First-principles data

Sn3SiGe4 (space group Amm2, no. 38) by MS-PBEl => mean atomic volume 27 Å³/atom